Within hybrid DFT (HSE06), an O vacancy paired with Ti substituting for Hf (VO–TiHf) in polar orthorhombic HfO2 (space group Pca21) (charge -2, spin 1, on the O site with 4 Hf at a mean 2.18 Å, about C1 symmetry, nucleus: O with 3 Hf at 2.03 to 2.13 Å, 3.18 Å from the atom with the most spin) (remark: the electron may be partly the host's own) is found to have a ¹⁷O A-tensor eigenvalue of smallest magnitude of -2.82 MHz, a principal component of A(¹⁷O) with the second-largest magnitude of -2.85 MHz, a largest-magnitude principal value of the ¹⁷O hyperfine tensor of -5.92 MHz and a core-polarization contribution to the ¹⁷O isotropic hyperfine coupling constant of 0.58 MHz.
Zr substituting for Al paired with Ge substituting for Al (ZrAl–GeAl) in α-Al2O3 (charge -1, spin 1/2, about C3 symmetry, nucleus: O with 3 Al at 1.82 to 1.92 Å and 1 Ge at 2.00 Å, 2.0 Å from the atom with the most spin, mean of 3 alike) was studied in hybrid DFT (HSE06), where its ¹⁷O A-tensor eigenvalue of smallest magnitude equals -41.1 MHz, its principal component of A(¹⁷O) with the second-largest magnitude equals -41.6 MHz, its largest-magnitude principal value of the ¹⁷O hyperfine tensor equals -73.8 MHz and its core-polarization contribution to the ¹⁷O isotropic hyperfine coupling constant equals 7.56 MHz.
Sc substituting for Mg paired with Sc substituting for Mg (ScMg–ScMg) in B1 MgO (charge +1, spin 1/2, about D2h symmetry, nucleus: O with 5 Mg at 2.09 to 2.13 Å and 1 Sc at 2.17 Å, 2.17 Å from the atom with the most spin, mean of 4 alike) was studied in hybrid DFT (HSE06), where its ¹⁷O A-tensor eigenvalue of smallest magnitude equals 2.31 MHz, its principal component of A(¹⁷O) with the second-largest magnitude equals 2.47 MHz, its largest-magnitude principal value of the ¹⁷O hyperfine tensor equals -3.25 MHz and its core-polarization contribution to the ¹⁷O isotropic hyperfine coupling constant equals 0.95 MHz.
Within hybrid DFT (HSE06), Sn substituting for Ga paired with Be substituting for Ga (SnGa–BeGa) in β-Ga2O3 (charge +1, spin 1/2, on the Ga site with 4 O at a mean 1.84 Å and the Ga site with 6 O at a mean 2.00 Å, about Cs symmetry, nucleus: O with 1 Be at 1.95 Å and 2 Ga at 2.10 Å, with the most spin) is found to have a ¹⁷O A-tensor eigenvalue of smallest magnitude of 81.5 MHz, a principal component of A(¹⁷O) with the second-largest magnitude of 82.3 MHz, a largest-magnitude principal value of the ¹⁷O hyperfine tensor of -317 MHz and a core-polarization contribution to the ¹⁷O isotropic hyperfine coupling constant of 115 MHz.
Within hybrid DFT (HSE06), Cd substituting for Ge (CdGe) in rutile GeO2 (charge -1, spin 1/2, about D2h symmetry, nucleus: O with 2 Ge at 1.79 Å and 1 Cd at 2.11 Å, 2.11 Å from the atom with the most spin, mean of 2 alike) is found to have a ¹⁷O A-tensor eigenvalue of smallest magnitude of 8.23 MHz, a principal component of A(¹⁷O) with the second-largest magnitude of 8.45 MHz, a largest-magnitude principal value of the ¹⁷O hyperfine tensor of 8.49 MHz and a core-polarization contribution to the ¹⁷O isotropic hyperfine coupling constant of -0.28 MHz.